DFT results

HSEsol run on SrCd₂As₂ (P3̄m1, trigonal) finished: calculated minimum vertical band gap = 0.933 eV